DFT-LDA predicts that Cs2RbBr3 (P-3m1) has a calculated electronic band gap of 4.3 eV.